At the LAK ΔSCF on r²SCAN geometries level, an O atom (of a hydroxyl; neighbours Zn at 2.05 Å (which has 4 O), In at 2.10 Å (5 O), Zn at 2.10 Å (4 O); H at 1.042 Å; 1.04 Å from the defect) at interstitial H (charge +1; as a hydroxyl; nearest metals Zn at 2.5 Å, In at 2.6 Å, Ga at 2.6 Å, Zn at 2.6 Å and Zn at 2.8 Å) in low-density a-InGaZnO4 (ρ = 4.75 g/cm³) (remark: a learned potential made the glass; includes a lasting rearrangement of the glass; without the cell's charged background, about 0.2 eV higher per unit of positive charge) shows an O 1s core-level shift (CLS) from the mean O binding energy in the pristine film of 1.04 eV.